Simulation summary

At the HSE06+MBD-FI (on r2SCAN+rVV10's structures) level, MgSnO2(OH)2 (space group C2/m) (scheme: MBD-FI, parts: layers) shows an E_exf (HSE06+MBD-FI) of 63.7 meV/Å².